{"compound": "monoclinic Ba₂CN₂I₂", "space_group": "#12", "method": "r2SCAN meta-GGA", "formation energy [eV/atom]": -1.52}
{"compound": "triclinic Hg₃Cd₃S₂Se₄", "space_group": "#1", "method": "PET-OMAD-S (machine-learned potential)", "formation energy [eV/atom]": -0.39}